First-principles data

When fergusonite LuO<sub>4</sub>Ta (space group C2/c) (gap: G0W0) is calculated with the Bethe-Salpeter equation (on r2SCAN's bands), the S<sub>1</sub> exciton binding energy (BSE) is 0.988 eV, the first bright exciton energy above S<sub>1</sub> is 467 meV, the E(first non-dark singlet) − E(S<sub>1</sub>) is 0.000 meV and the E(S<sub>1</sub>) − E(T<sub>1</sub>) is 116.5 meV. When F<sub>3</sub>Ge<sub>2</sub>Li<sub>7</sub>O<sub>6</sub> (space group Cmc2<sub>1</sub>) is calculated with the Bethe-Salpeter equation (on r2SCAN's bands), the S<sub>1</sub> exciton binding energy (BSE) is 1.101 eV, the first bright exciton energy above S<sub>1</sub> is 0.000 meV, the E(first non-dark singlet) − E(S<sub>1</sub>) is 0.000 meV, the total oscillator strength per unit volume of the lowest-energy bright exciton is 0.81 per nm³, the lowest bright exciton oscillator strength for optimally polarised light is 2.4 per nm³ and the E(S<sub>1</sub>) − E(T<sub>1</sub>) is 223.2 meV. When AlHTe (space group Pmn21) is calculated with the Bethe-Salpeter equation (on r2SCAN's bands), the S<sub>1</sub> exciton binding energy (BSE) is 0.307 eV and the E(S<sub>1</sub>) − E(T<sub>1</sub>) is 60.0 meV. When AlO<sub>4</sub>P (space group I-43m) is calculated with the Bethe-Salpeter equation (on r2SCAN's bands), the S<sub>1</sub> exciton binding energy (BSE) is 2.295 eV, the first bright exciton energy above S<sub>1</sub> is 1034 meV, the total oscillator strength per unit volume of the lowest-energy bright exciton is 0.22 per nm³, the lowest bright exciton oscillator strength for optimally polarised light is 0.2 per nm³ and the E(S<sub>1</sub>) − E(T<sub>1</sub>) is 185.2 meV. When Li<sub>2</sub>MoO<sub>4</sub> (space group I-42d) (gap: HSE06) is calculated with the Bethe-Salpeter equation (on r2SCAN's bands), the S<sub>1</sub> exciton binding energy (BSE) is 2.599 eV, the first bright exciton energy above S<sub>1</sub> is 295 meV, the total oscillator strength per unit volume of the lowest-energy bright exciton is 0.57 per nm³, the lowest bright exciton oscillator strength for optimally polarised light is 0.9 per nm³ and the E(S<sub>1</sub>) − E(T<sub>1</sub>) is 493.2 meV. When LiLuMo<sub>2</sub>O<sub>8</sub> (space group I-4) is calculated with the Bethe-Salpeter equation (on r2SCAN's bands), the S<sub>1</sub> exciton binding energy (BSE) is 1.135 eV, the first bright exciton energy above S<sub>1</sub> is 345 meV, the total oscillator strength per unit volume of the lowest-energy bright exciton is 0.15 per nm³, the lowest bright exciton oscillator strength for optimally polarised light is 0.4 per nm³ and the E(S<sub>1</sub>) − E(T<sub>1</sub>) is 168.5 meV. When BaHgO2 (space group C2/m) is calculated with the Bethe-Salpeter equation (on r2SCAN's bands), the S<sub>1</sub> exciton binding energy (BSE) is 1.114 eV, the first bright exciton energy above S<sub>1</sub> is 591 meV, the total oscillator strength per unit volume of the lowest-energy bright exciton is 0.30 per nm³, the lowest bright exciton oscillator strength for optimally polarised light is 0.9 per nm³ and the E(S<sub>1</sub>) − E(T<sub>1</sub>) is 371.6 meV. We ran the Bethe-Salpeter equation (on r2SCAN's bands) on Ba<sub>4</sub>C<sub>8</sub>Mg<sub>3</sub>O<sub>22</sub> (space group P-1) and found that its S<sub>1</sub> exciton binding energy (BSE) is 2.739 eV, its E(first non-dark singlet) − E(S<sub>1</sub>) is 2266 meV and its E(S<sub>1</sub>) − E(T<sub>1</sub>) is 481.0 meV. We ran the Bethe-Salpeter equation (on r2SCAN's bands) on KSiBO4 (space group P31c) (gap: HSE06) and found that its S<sub>1</sub> exciton binding energy (BSE) is 0.921 eV and its E(S<sub>1</sub>) − E(T<sub>1</sub>) is 114.0 meV. We ran the Bethe-Salpeter equation (on r2SCAN's bands) on Li<sub>2</sub>O<sub>4</sub>W (space group R-3) and found that its S<sub>1</sub> exciton binding energy (BSE) is 3.182 eV, its E(first non-dark singlet) − E(S<sub>1</sub>) is 243 meV and its E(S<sub>1</sub>) − E(T<sub>1</sub>) is 316.9 meV. When MgS (space group F-43m) is calculated with the Bethe-Salpeter equation (on r2SCAN's bands), the S<sub>1</sub> exciton binding energy (BSE) is 0.283 eV, the first bright exciton energy above S<sub>1</sub> is 0.000 meV, the E(first non-dark singlet) − E(S<sub>1</sub>) is 0.000 meV, the total oscillator strength per unit volume of the lowest-energy bright exciton is 4.40 per nm³, the lowest bright exciton oscillator strength for optimally polarised light is 4.4 per nm³ and the E(S<sub>1</sub>) − E(T<sub>1</sub>) is 35.4 meV. We ran the Bethe-Salpeter equation (on r2SCAN's bands) on LaSeI (space group R-3m) and found that its S<sub>1</sub> exciton binding energy (BSE) is 0.582 eV, its first bright exciton energy above S<sub>1</sub> is 94 meV, its E(first non-dark singlet) − E(S<sub>1</sub>) is 62 meV, its total oscillator strength per unit volume of the lowest-energy bright exciton is 1.74 per nm³, its lowest bright exciton oscillator strength for optimally polarised light is 2.6 per nm³ and its E(S<sub>1</sub>) − E(T<sub>1</sub>) is 54.0 meV.